DFT results

| Crystal | Space group | System | Functional | Remark | Mean electron mass [electron masses] |
|---|---|---|---|---|---|
| calcium lead manganese oxide Ca₂PbMnO₆ | #87 | - | DFT (PBE) | doubtful | 0.36 |
| Ge3Si7 | Imm2 | - | DFT (r2SCAN) | - | 0.25 |
| Ge3Si3N8 | C2 | -1.5% biaxial strain in the (001) plane | DFT (PBEsol) | - | 0.41 |
| HfGeSi₂O₈ | #5 | - | DFT (PBE) | - | 0.63 |
| Li₂CaSiO₄ | #121 | P = 5 GPa | DFT (PBEsol) | - | 0.51 |
| scandium indium aluminum nitride Sc₂InAlN₄ | #10 | - | WC | - | 0.50 |
| Zr3TiO6Se2 | Pm | at 12 GPa | DFT (PBE) | doubtful | 2.61 |
| magnesium cadmium tin oxide Mg₂CdSnO₄ | #6 | P = 4 GPa | rev-vdW-DF2 | doubtful: the cells may differ in a second way, such as a distortion that only some of them made, so their differences needn't come from the stated change | 0.52 |
| lead zinc selenide PbZnSe₂ | #186 | - | DFT (PBEsol) | - | 0.86 |
| ordered Si₀.₅Ge₀.₅ | #156 | P = 2 GPa | GLLB-SC | - | 0.29 |
| strontium zinc sulfide Sr₂ZnS₃ | #62 | biaxially strained by -1.2% in the (001) plane | DFT (PBE) | - | 0.48 |
| cubic HfO2 | Fm-3m | - | DFT (r2SCAN) | - | 0.85 |
| GeSi2N4 | Pm | -0.8% biaxial strain in the (001) plane | DFT (PBE) | - | 0.42 |
| ZrGeSi2O8 | P3 | at 4 GPa | GLLB-SC | - | 0.73 |
| bismuth aluminum gallium oxide Bi₂AlGaO₆ | #146 | - | DFT (LDA) | - | 0.49 |
| K₂Cu₂SeTe | #99 | - | DFT (r2SCAN) | - | 0.17 |